Calculated properties

The (0001) surface of Ba3Sb2Te6 (R-3c) was studied in DFT (r2SCAN), where its valence band maximum below the vacuum level equals 4.49 eV.
Within DFT (r2SCAN), rhombohedral Al12Ba7NaKO24Te (R3m, #160) is found to have a compression modulus of 72 GPa.
Pb2O3 (P2/m) was studied in DFT (r2SCAN), where its net spin moment equals 0.00 μB/atom.
Within DFT (r2SCAN), CaCo2Si2 (Pnma) is found to have a compression modulus of 103 GPa.
orthorhombic OsAsP (P2_12_12_1, #19) was studied in DFT (r2SCAN), where its calculated density equals 10.32 g/cc, its decomposition energy (negative if stable) equals 17 meV atom⁻¹ and its cohesive energy Ec equals 5.19 eV/atom.
Within hybrid DFT (HSE06), tetragonal BeCdTe2 (I-42d, #122) is found to have a computed Eg^dir of 2.67 eV.
Within DFT (r2SCAN), orthorhombic CdBa2As2 (Ibam, #72) is found to have a G of 18 GPa and a Young's modulus (Y) of 46 GPa.
tetragonal BeIr4Fe2Mg (I4_1/amd, #141) was studied in DFT (r2SCAN), where its enthalpy of formation equals -0.33 eV/atom.
HfAs2 (Pnnm) was studied in DFT (r2SCAN), where its cell volume per atom equals 19.2 Å3/atom.
trigonal Tl23GaP12O42 (P31m, #157) (gap: HSE06) was studied in the Bethe-Salpeter equation (on r²SCAN's bands), where its BSE-calculated electron–hole binding energy of the lowest-lying spin-singlet exciton equals 0.302 eV and its energy of the lowest singlet exciton relative to the lowest triplet equals 132.8 meV.
Within r²SCAN+U+rVV10, a (1-11)-oriented rhombohedral CrLiF6 surface (R-3, #148) is found to have a γ_surf of 0.22 J m-2.
trigonal HfGa18Lu17O53N (P3m1, #156) was studied in hybrid DFT (HSE06), where its computed Eg (with SOC) equals 3.46 eV.
GeAs (C2/m) was studied in DFT (r2SCAN), where its calculated density equals 4.63 g/cc and its cohesive energy Ec equals 3.43 eV/atom. Experiment gives it a density of 5.37 g/cm³ (SiAs type, directly measured density).
triclinic LiSr15O32 (P1, #1) was studied in r²SCAN0, where its computed band gap Eg equals 2.86 eV.
trigonal V2Tl2K2O7 (P-3m1, #164) was studied in DFT (r2SCAN), where its cell volume per atom equals 17.7 Å3/atom.
La5NSe4 (P-1) was studied in DFT (r2SCAN), where its calculated density equals 6.45 g/cc, its decomposition energy (negative if stable) equals 36 meV atom⁻¹, its cohesive energy Ec equals 5.53 eV/atom and its total DOS at the Fermi energy equals 0.51 per eV per atom.
The (110) surface of CoNiBe2 (Fm-3m) (no spin) was studied in DFT (r2SCAN), where its γ_surf equals 3.00 J m-2.
Within r²SCAN+rVV10, tetragonal MgCsTeF (P-42m, #111) is found to have an enthalpy of formation of -2.03 eV/atom.
tetragonal CdCuAgGeSe4 (I-4, #82) was studied in hybrid DFT (HSE06), where its computed band gap Eg equals 0.82 eV.
half-Heusler NiScSb (F-43m, #216) was studied in DFT (r2SCAN), where its cell volume per atom equals 18.7 Å3/atom.
Within r²SCAN+rVV10, hexagonal Sn7V12HfCsSb7 (P-6m2, #187) is found to have a net spin moment of 0.00 μB/atom.
Within r²SCAN+U+rVV10, monoclinic VLiF6 (P2_1, #4) is found to have a cell volume per atom of 12.2 Å3/atom.
a (2-1-11)-oriented trigonal Ga3YTe6 surface (P-31c, #163) was studied in r²SCAN+rVV10, where its γ_surf equals 0.37 J m-2.
Within hybrid DFT (HSE06), MgVO2 (Fd-3m) is found to have a computed band gap Eg of 3.06 eV.